DFT results

dissociation of adsorbed BC into adsorbed B and C on the Al-terminated (100) surface of RuAl by optB88-vdW//rev-vdW-DF2 (remark: not checked against measurements) => ΔEr (each adsorbed species calculated separately) 1.45 eV
vanadium silicide VSi₂ (space group No. 180), Clᵢ center by r2SCAN + defect scattering theory (remark: not checked against measurements; only the initial slope, as a whole at.% may add far less) => average residual resistivity per at.% over crystal directions, dilute limit 95.2 μΩ cm per at.%, specific residual resistivity along the a axis (dilute limit) 115 μΩ cm per at.%, c-axis residual resistivity per atomic percent in the dilute limit 56.5 μΩ cm per at.%
wurtzite GaN (space group P63mc), interstitial Zn, charge +2, no free-carrier scattering, 1e20 defects/cm³, averaged over directions by HSE06 (partly with r2SCAN force constants) + T-matrix and Boltzmann transport (remark: the same calculation in r2SCAN missed its lab check on dopants that give free carriers; the defect's scattering is probably a little low) => phonon heat conductivity at a temperature of 200 K 150 W/m-K, phonon heat conductivity at a temperature of 400 K 79.0 W/m-K, phonon heat conductivity at a temperature of 600 K 56.9 W/m-K
adsorbate-free Si(001)-(2×1), reaction BH3(g) → BH2* + H* (dissociative adsorption; BH2 goes to the Sn atom and H to the Si atom) at the two atoms of one dimer (bare Si and bare Sn), A = 2.36 nm² per surface cell by transition-state theory on r2SCAN+rVV10 (remark: this method missed its lab check on barriers) => log k (base 10, s⁻¹) referenced to the adsorbed state, T = 400 °C 11.6, log k (base 10, s⁻¹) referenced to the adsorbed state, T = 600 °C 11.9, log k (base 10, s⁻¹) referenced to the adsorbed state, T = 800 °C 12.2, log k (base 10, s⁻¹) referenced to the adsorbed state, T = 1000 °C 12.3